DFT results

| compound | space group | method | result |
|---|---|---|---|
| trigonal Cs3AmSb2O6 | P-3m1 | HSE06 | computed min. direct gap 3.08 eV |
| tetragonal ScNi2IrB | P4/mmm | r2SCAN | imaginary part of the interband dielectric function at 0.5 eV 43; imaginary part of the interband dielectric function at 0.75 eV 24; imaginary part of the interband dielectric function at 1 eV 19; imaginary part of the interband dielectric function at 1.25 eV 23; imaginary part of the interband dielectric function at 1.5 eV 18; imaginary part of the interband dielectric function at 2 eV 23 |